Q: What does r2SCAN give for SrLa2O4 (Fd-3m) (temperature: 900, carriers: electrons, doping: 19)?
A: The AMSET n-type PF_best/PF_worst at 900 K and the optimal doping for the best axis is 1.0, the peak dimensionless figure of merit for electron carriers at 900 K with an assumed phonon thermal conductivity κph is 0.28, the deformation potential Ξ of the conduction band is 2.3 eV, the ε∞ used in AMSET is 3.6, the static dielectric constant εs (AMSET input) is 16.8 and the effective polar phonon energy is 59 meV.